r2SCAN gives the interface between Pd and Cd2SeTe (001) a γ_int of 0.126 J/m^2. r²SCAN+rVV10 gives Fm-3m Pt(111) on P4/mmm TaRu(101) a work of separation of 5.54 J/m^2, a shortest film–substrate distance of 2.59 angstrom and a Φ(Pt) − Φ(TaRu) of 1.11 eV. r²SCAN+rVV10 gives the half-Heusler LiAlSi (110)/zinc-blende ZnTe (110) interface a work of separation of 1.36 J/m^2, a shortest film–substrate distance of 2.42 angstrom and an interface dipole potential step ΔV of -0.413 eV. r²SCAN+rVV10 with HSE06 band edges predicts that rhombohedral BaTiO3 (11-20) on top of monoclinic TiS3 (001) has a hole barrier from BaTiO3 into TiS3 of -1.26 eV and an electron barrier from TiS3 into BaTiO3 of 1.32 eV. a dielectric-dependent hybrid + SOC gives La0.5Bi0.5Al0.5Sc0.5O3/Sr0.5Pb0.5Sn0.5Ti0.5O3, strained to K0.5Ag0.5NbO3 (001) (remark: this method failed a lab check: barrier for electrons) an electron barrier from La0.5Bi0.5Al0.5Sc0.5O3 into Sr0.5Pb0.5Sn0.5Ti0.5O3 of 0.156 eV. r²SCAN+rVV10 with HSE06 band edges gives tetragonal LiOH (001) on top of half-Heusler LiZnN (100) a hole barrier from LiOH into LiZnN of -3.72 eV and an electron barrier from LiZnN into LiOH of 0.572 eV. r²SCAN+rVV10 with HSE06 band edges predicts that a fcc Au (111) contact to trigonal Ag2BaS2 (0001) (remark: this method failed a lab check: a barrier's change between two metals on one substrate) has a Schottky barrier height for electrons of 1.04 eV and a Schottky barrier height for holes of 0.946 eV. r²SCAN+rVV10 predicts that the hexagonal ZnO (0001)A/trigonal MgBr2 (0001) interface has a work of separation of 0.582 J/m^2, a shortest film–substrate distance of 1.93 angstrom and an interface dipole potential step ΔV of -0.876 eV. r²SCAN+rVV10 with HSE06 band edges gives cubic ZnSe (110) on top of cubic IrP3 (110) a hole barrier from ZnSe into IrP3 of -1.57 eV and an electron barrier from IrP3 into ZnSe of 0.0743 eV. r²SCAN+rVV10 with HSE06 band edges gives a trigonal Ti6O (10-10) contact to tetragonal K2PdCl4 (001) (remark: this method failed a lab check: a barrier's change between two metals on one substrate) a Schottky barrier height for electrons of 0.190 eV and a Schottky barrier height for holes of 2.86 eV. r²SCAN+rVV10 gives the cubic LaAlO3 (110)/cubic InP (110) interface a work of separation of 0.551 J/m^2, a shortest film–substrate distance of 2.15 angstrom and an interface dipole potential step ΔV of -0.212 eV. r²SCAN+rVV10 predicts that the orthorhombic MoO3 (100)/cubic Ge (110) interface has a work of separation of 0.684 J/m^2, a shortest film–substrate distance of 1.82 angstrom and an interface dipole potential step ΔV of 1.65 eV. r²SCAN+rVV10 predicts that P4/nmm SnO(001) on P-4m2 Ga2AsP(112) [zincblende (110)], fit 4 has a work of separation of 0.252 J/m^2, a shortest film–substrate distance of 2.69 angstrom and an interface dipole potential step ΔV of -0.344 eV. r²SCAN+rVV10 gives Rh(001) on La2SiO5(−101) (X1 oxyorthosilicate structure) (remark: this method failed a lab check: a work of adhesion's change between two substrates) a work of separation of 1.39 J/m^2, an adhesion work (no more than twice the surface energy of the metal) of 1.39 J/m^2 and a contact angle of 123 deg. r²SCAN+rVV10 with HSE06 band edges gives cuprite Cu2O (110) on top of L-Mg2NF (001) a hole barrier from Cu2O into Mg2NF of 0.736 eV and an electron barrier from Mg2NF into Cu2O of -0.985 eV. r2SCAN gives Ba3Ni on amorphous ZrO2 (remark: a learned potential made the glass; this method failed a lab check: effective work function on HfO₂) an effective work function of 3.52 eV. HSE06 with r²SCAN's spin-orbit shift gives monolayer HfNCl stacked on monolayer In2Se3-oct a theoretical bandgap of In2Se3-oct of 1.50 eV and a theoretical bandgap of HfNCl of 3.37 eV. r²SCAN+rVV10 predicts that Pt(111) on Ga2O3(100) (β-gallia structure) (remark: this method failed a lab check: a work of adhesion's change between two substrates) has a work of separation of 0.830 J/m^2, an adhesion work (no more than twice the surface energy of the metal) of 0.834 J/m^2 and a contact angle of 127 deg. r2SCAN predicts that orthorhombic TiAl2 (space group Pnma, #62) has a ΔE_f of -0.44 eV atom⁻¹. r²SCAN+rVV10 with HSE06 band edges predicts that P61 In2Se3(10-10) on R-3m KErS2(0001) (remark: 4f levels left out) has a hole barrier from In2Se3 into KErS2 of 0.192 eV and an electron barrier from KErS2 into In2Se3 of -1.14 eV. r²SCAN+rVV10 gives the rhombohedral CuAlO2 (01-12)/tetragonal ZnCN2 (110) interface a work of separation of 1.02 J/m^2, a shortest film–substrate distance of 2.08 angstrom and an interface dipole potential step ΔV of -0.438 eV. r²SCAN+rVV10 with HSE06 band edges gives tetragonal KrF2 (112) on top of hexagonal WSe2 (0001) a hole barrier from KrF2 into WSe2 of -4.24 eV and an electron barrier from WSe2 into KrF2 of -1.01 eV. r²SCAN+rVV10 gives P63/mmc Re(10-10) on Fm-3m TiC(100) a work of separation of 3.98 J/m^2, a shortest film–substrate distance of 2.08 angstrom and a Φ(Re) − Φ(TiC) of 0.222 eV. a dielectric-dependent hybrid + SOC gives β-Al0.75Ga1.25O3/β-Al0.5Ga1.5O3 on β-Al0.75Ga1.25O3(010) (remark: this method failed a lab check: barrier for holes) a hole barrier from β-Al0.75Ga1.25O3 into β-Al0.5Ga1.5O3 of -0.0505 eV.